DFT results

Q: What does Boltzmann equation in r²SCAN+U give for tetragonal CuZnO2 (P42/mmc) (temperature: 300)?
A: The mean relative phonon linewidth at 300 K (BTE, r2SCAN+U) is 1.00 % and the relative contribution of phonon coherences to the lattice thermal conductivity at 300 K (BTE, r2SCAN+U) is 1.00 %.